Calculated properties

compound, case, theory, remark, ionisation energy I from bulk Ev at the face with higher E_vac [eV], E_vac − E_VBM(bulk) on the side with the lower vacuum level [eV]
unsupported (11-20) slab of corundum-type α-Ga2O3 (space group R-3c) containing 6 cation layers, "planes indexed using lattice constants 5.0, 5.0, 13.4 Å, after adsorption of 4 H2O on each face of the 39 Å² cell", one-shot HSE06 on r2SCAN+rVV10 orbitals and geometries, this method missed its lab check; some molecules are loosely bound and turn easily; sensitive to the arrangement of H; the k-mesh can miss a band edge, 8.11, 8.08